Calculated properties

According to r2SCAN, the (112) face of beta′-TaRu has a work function Φ of 4.2 eV. According to r2SCAN, without spin-orbit coupling, over all directions, tetragonal ordered Ge₀.₅Si₀.₅S₂ [I4̄] has a conduction-band effective mass of 1.03 m0. At the r2SCAN level, hexagonal LiTa₂N₃ [P6₃/mcm] shows a formation energy of -1.3 eV/atom. According to r2SCAN, hexagonal Co₃Si [P6₃/mmc] has a formation energy of -0.1 eV/atom. According to GW (G0W0@r2SCAN), ullmannite-type BiIrS (start: r²SCAN) has a calculated band gap of 1.3 eV. According to r2SCAN+rVV10, orthorhombic MgMnTe₂ [Pna2₁] has a compression modulus of 40 GPa. At the PBEsol level, the (210) face of cubic ScNb₃₁N₃₂ [Pm3̄m] (remark: perhaps lowered by a distortion) shows an E_surf of 1.9 J m-2. According to r2SCAN, Ce2Ni5Cu5 [Pmmm] has a crystal density of 8.69 g/cm3, an energy relative to competing phases of 25 meV atom⁻¹, a cohesive energy Ec of 4.43 eV/atom and a total density of states (TDOS) at EF of 0.96 per eV per atom. According to r2SCAN, B in an interstitial position (Bᵢ) in triclinic Zr₇N₈ [P1̄] has a B binding energy (one added atom) of -1.90 eV, a ΔV on adding one B atom of 0.5 Å^3 and a total magnetic moment of the cell with one extra B atom relative to the pristine cell of 0.00 μB. According to r2SCAN, rhombohedral MgZrO₃ [R3c] has an atomic volume of 11 A^3/atom. According to r2SCAN+DMFT at 600 K with a fixed double counting, paramagnetic, trigonal Fe₅Ge [P3̄m1] (double counting: fixed, kelvin: 600) has a paramagnetic DMFT band gap of 0.0 eV, a largest dynamically screened local magnetic moment along a single axis in the paramagnetic phase (DMFT) of 2.32 μB and a largest instantaneous local magnetic moment along one axis from DMFT of 2.61 μB. According to r2SCAN, a neutral vacant Se site (VSe) in ullmannite-type BiIrSe (at the Se-rich extreme) has a formation enthalpy of 3.6 eV. According to HSE06 (on a learned potential's structures, which DFT didn't relax again where its forces were small, with any size correction from that potential's own relaxations, and in HSE06's lattice), scheelite-type PrAsO₄ has a HSE06 migration barrier of interstitial Cu along the lowest-energy path of 1.295 eV. At the the study of a defect in HSE06 (with r2SCAN's lattice and size correction) level, substitutional Mn on the Zn site (MnZn) in triclinic ZnMoO₄ shows a HSE06 donor ionization energy of 3.00 eV and a deepest defect level from the nearest band edge (HSE06) of 2.30 eV. At the r2SCAN level, YRhCd2 [Cmcm] shows a net spin moment of 0.0 Bohr magnetons per atom. According to r2SCAN, monoclinic Co₁₆Ru₄₇Hg [Cm] has an atomic volume of 13 A^3/atom. According to r2SCAN, trigonal KNb₆S₈ [P3̄] has a crystal density of 5.12 g/cm3, an energy relative to competing phases of -61 meV atom⁻¹, a cohesive energy Ec of 5.56 eV/atom and a total density of states (TDOS) at EF of 0.14 per eV per atom. At the HSE06 level, La4AgO7 [C2/m] shows a calculated band gap of 1.4 eV. According to PBEsol, rock-salt ScSe [Fm3̄m] has a shear modulus of 44 GPa and an E of 114 GPa. According to r2SCAN, orthorhombic Sc₃PtSi₃ [Pnma] has a shear modulus of 82 GPa and an E of 202 GPa. According to r2SCAN, orthorhombic ordered Mg₀.₉₃₇₅Zn₀.₀₆₂₅Hf₃N [Fmm2] has a formation energy of -0.8 eV/atom. According to r2SCAN+rVV10, tetragonal ordered Ga₀.₅Al₀.₅Bi [I4̄2d] has a crystal density of 6.73 g/cm3, an energy relative to competing phases of 19 meV atom⁻¹, a cohesive energy Ec of 2.95 eV/atom and a total density of states (TDOS) at EF of 0.00 per eV per atom. According to HSE06+D3, orthorhombic Ba₂CdAs₂ [Cmc2₁] has a net spin moment of 0.0 Bohr magnetons per atom. At the r2SCAN level, the (010) surface of Sc2Co5B4 [Fmmm] (no spin) shows an E_surf of 2.5 J m-2.